Q: What does harmonic transition-state theory on rev-vdW-DF2 give for the reaction MoHO2I* → MoO2I* + H* on Mo(110) (remark: this method missed its lab check on barriers; a bond is so stretched that an adsorbate may be little more than its pieces)?
A: The log10 of the reverse reaction rate per site in s⁻¹ at unit coverages and 300 °C is 7.7.

Task: estimate the harmonic transition-state theory on optB88-vdW//rev-vdW-DF2 result for the reaction CH3I* → CH3* + I* on Si-terminated hexagonal MoSi2(10-11) (remark: the same calculation in rev-vdW-DF2 missed its lab check on barriers; the surface itself rearranges).
Answer: log10 of the reverse reaction rate per site in s⁻¹ at unit coverages and 300 °C -7.2